a short-circuited TiN(111)/Al0.67Sc0.33N(0001)/TiN(111) capacitor with a wurtzite film and Ti-terminated electrodes (8 cation planes thick, ordered alloy with zigzag chains of the rarer cation, rock-salt TiN strained to fit the film, single domain, with 1/3 O added for each outermost cation at its top interface, polarized away from the top interface, at the interface that the polarization points away from) was studied in r2SCAN+rVV10 (remark: not checked against measurements; the electrode is strained by up to 5.6%; an interface reacted; the film reconstructed here), where its Δz_max of the film's O beyond its outermost cations equals 0.98 Å.